First-principles data

rhombohedral NiMgO₃ (R-3) by r²SCAN -> shear modulus 102 GPa, Young's modulus 258 GPa